Computed values

We ran r2SCAN+rVV10 with HSE06 band edges on a Fm$\bar{3}$m BaO (100)/Pnma CsPbBr$_{3}$ (010) heterostructure and found that its valence-band offset (BaO minus CsPbBr$_{3}$) is -0.600 eV and its conduction-band offset (BaO minus CsPbBr$_{3}$) is 0.959 eV.
We ran r²SCAN on H-phase Ti$_{2}$AlN and found that its formation energy per atom is -1.29 eV/atom.
When an I$\bar{4}$2d ZnSnP$_{2}$ (110)/Cmc2$_{1}$ Sr$_{2}$Nb$_{2}$O$_{7}$ (010) heterostructure is calculated with r2SCAN+rVV10 with HSE06 band edges, the valence-band offset (ZnSnP$_{2}$ minus Sr$_{2}$Nb$_{2}$O$_{7}$) is 3.52 eV and the conduction-band offset (ZnSnP$_{2}$ minus Sr$_{2}$Nb$_{2}$O$_{7}$) is 1.19 eV.
We ran r²SCAN on Bi1 Hf2 O8 Y1 in No. 1 and found that its volume per atom is 12.3 Å³/atom.
When the Fm$\bar{3}$m Ar (110)/Ibam Na$_{3}$AgO$_{2}$ (001) interface is calculated with r2SCAN+rVV10, the work of separation is 0.102 J m-2, the minimum distance across the interface d$_{min}$ is 3.07 Å and the interfacial dipole is -0.115 eV.
We ran r2SCAN+rVV10 on the Fm$\bar{3}$m Li$_{2}$S (110)/P4mm BaTiO$_{3}$ (110) interface and found that its work of separation is 1.23 J m-2, its minimum distance across the interface d$_{min}$ is 2.01 Å and its interfacial dipole is 1.20 eV.
When Fm$\bar{3}$m Cu (111) deposited on F$\bar{4}$3m CuI (111)B, lattice match 3 is calculated with r2SCAN+rVV10 with HSE06 band edges (remark: this method failed a lab check: a barrier's change between two metals on one substrate), the φ$_{Bn}$ is 2.02 eV and the φ$_{Bp}$ is 0.540 eV.
When Fm-3m MgO(100) on R-3m B6As(10-11) is calculated with r2SCAN+rVV10, the work of separation is 0.431 J m-2, the minimum distance across the interface d$_{min}$ is 2.74 Å and the interfacial dipole is -0.224 eV.